Simulation summary

As measured, SnO2 (P42/mnm) has an electron mass of 0.3 m_e (density-of-states). LDA gives SnO2 (P6222) an electron effective mass of 0.38 electron masses.
GGA-PBE predicts that BaCaF₄ (R3̄m, No. 166) has an electron effective mass of 0.53 electron masses.
GGA-PBE gives Mg₄Zn₃O₇ (R3̄m, No. 166) (+2.4% (0001) biaxial strain) an electron effective mass of 0.31 electron masses.
LDA predicts that LiBS₂ (lithium metathioborate) (P3m1, No. 156) (uniaxially strained by -1% along [0001]) (remark: doubtful: the k-points may have missed a band edge, or a crossing of bands) has an electron effective mass of 0.40 electron masses.
GGA-PBE predicts that Cs2PbGeI6 (P4/mmm) (at 1.5 GPa) has an electron effective mass of 0.14 electron masses.
r2SCAN+D3(BJ) predicts that WMo3S4Se4 (P3m1) (+2% biaxial strain in the (0001) plane) (remark: doubtful: the gap is so narrow that the bands may be inverted) has an electron effective mass of 0.55 electron masses.
r²SCAN gives HfZrTi2O8 (Cmm2) (-1% uniaxial strain along [100]) (remark: doubtful) an electron effective mass of 4.07 electron masses.
GGA-PBE predicts that Na₂TaNbO₆ (R3, No. 146) (uniaxially strained by +0.5% along [0001]) has an electron effective mass of 0.75 electron masses.
r²SCAN predicts that Sc₃Al₂InN₆ (Pmm2, No. 25) has an electron effective mass of 0.45 electron masses.
GGA-PBEsol predicts that In8GeSiO16 (P-1) (at 6 GPa) has an electron effective mass of 0.21 electron masses.
RPBE predicts that YLuO₃ (P3̄m1, No. 164) has an electron effective mass of 0.84 electron masses.
GGA-PBEsol predicts that PbZnSSe (P3m1, No. 156) (remark: doubtful: the gap is so narrow that the bands may be inverted) has an electron effective mass of 0.30 electron masses.
GGA-PBE predicts that PbAl₂O₄ (lead aluminate) (Ama2, No. 40) has an electron effective mass of 0.93 electron masses.
r²SCAN gives In₈P₅As₃ (Pm, No. 6) an electron effective mass of 0.04 electron masses.
GGA-PBE gives Pb₃WO₅BrCl (Cmcm, No. 63) (-2% (010) biaxial strain) (remark: doubtful) an electron effective mass of 1.56 electron masses.
GGA-PBEsol gives chalcopyrite zinc silicon arsenide (I4̄2d, No. 122) (remark: doubtful) an electron effective mass of 0.34 electron masses.
GGA-PBEsol gives K₃Mo₂O₇I (P6₃/mmc, No. 194) (in the K₃Mo₂O₇Br lattice) (remark: doubtful) an electron effective mass of 3.88 electron masses.
r²SCAN predicts that a freestanding sheet of PtZrTiS₆ (in the HfZrTiS₆ lattice) has an electron effective mass of 1.06 electron masses.
r2SCAN+rVV10 gives cubic lead zirconate an electron effective mass of 0.28 electron masses.
GGA-PBE predicts that CsKPtF6 (F-43m) has an electron effective mass of 2.63 electron masses.
WC predicts that Ge₂ZrTiO₆ (I4mm, No. 107) has an electron effective mass of 0.43 electron masses.
GGA-PBEsol predicts that Cs₂Cu₂TiSe₄ (P4₂/mcm, No. 132) (pressurized to 0.5 GPa) has an electron effective mass of 0.76 electron masses.
revPBE predicts that Pb₃Ti₂SnO₉ (Cm, No. 8) (remark: doubtful) has an electron effective mass of 1.47 electron masses.
GGA-PBEsol gives TiGeSi₂O₈ (Immm, No. 71) (+1% (100) biaxial strain) an electron effective mass of 0.95 electron masses.
GGA-PBE gives Al₂B₃N₅ (R3m, No. 160) (uniaxial [0001] strain of +3%, laterally clamped) an electron effective mass of 0.47 electron masses.
LDA predicts that InGa₂AlAs₄ (Cm, No. 8) (uniaxial [001] strain of +1.5%, laterally clamped) has an electron effective mass of 0.03 electron masses.
GGA-PBEsol predicts that ScInN₂ (P4/mmm, No. 123) has an electron effective mass of 0.11 electron masses.
optB88-vdW gives CdSnO₂ (P4/nmm, No. 129) an electron effective mass of 0.59 electron masses.
TPSS predicts that GaAlO₃ (R3m, No. 160) (+2% (0001) biaxial strain) has an electron effective mass of 0.29 electron masses.
r²SCAN gives Ca₄PdO₆ (R3̄c, No. 167) (-1.2% (0001) biaxial strain) an electron effective mass of 1.70 electron masses.
GGA-PBE predicts that GaTaC₂ (P6₃mc, No. 186) (in the GaVC₂ lattice) has an electron effective mass of 0.55 electron masses.
WC predicts that MgHgTe2 (P3m1) has an electron effective mass of 0.05 electron masses.